r2SCAN+SOC gives B2 AuZn (Pm-3m, cubic) (10 GPa) an electronic DOS in a window of about ±0.2 eV centered on the Fermi energy of 0.218 states/eV per atom and an average Fermi velocity of 15.04 10⁵ m/s.
DFT-PBE predicts that tetragonal Ta2NbC3 (I4/mmm, tetragonal) (+1.5% [100]/[001] shear strain) has an electronic DOS in a window of about ±0.2 eV centered on the Fermi energy of 0.286 states/eV per atom, an E_strained − E_unstrained of 1.417 meV atom⁻¹ and a τ of 2.686 GPa.
revPBE predicts that orthorhombic ZrTiSi2 (Pmn21, orthorhombic) has an electronic DOS in a window of about ±0.2 eV centered on the Fermi energy of 0.299 states/eV per atom.
DFT-PBE gives tetragonal AgBiGe2P4 (I-4, tetragonal) (biaxially strained by -1% in the (001) plane) an electronic DOS in a window of about ±0.2 eV centered on the Fermi energy of 0.129 states/eV per atom, an E_strained − E_unstrained of 0.938 meV atom⁻¹ and an average in-plane stress (tensile positive) of -0.612 GPa.
WC predicts that cubic zirconium nitride (biaxially strained by +2.4% in the (001) plane) has an electronic DOS in a window of about ±0.2 eV centered on the Fermi energy of 0.349 states/eV per atom and an average Fermi velocity of 9.682 10⁵ m/s.
DFT-r2SCAN predicts that tetragonal La2TiScO6 (P4/mmm, tetragonal) has an electronic DOS in a window of about ±0.2 eV centered on the Fermi energy of 0.408 states/eV per atom.
DFT-PBE gives rhombohedral Ni4FeRu3 (R-3m, rhombohedral) (2.5 GPa) an electronic DOS in a window of about ±0.2 eV centered on the Fermi energy of 1.448 states/eV per atom, a DOS spin polarization near E_F of -13.79 % and a highest spin magnetic moment among all atomic sites of 2.477 Bohr magnetons.
DFT-PBE predicts that trigonal Zr2Si3C3Sn2 (P3m1, trigonal) (6 GPa) has an electronic DOS in a window of about ±0.2 eV centered on the Fermi energy of 0.501 states/eV per atom.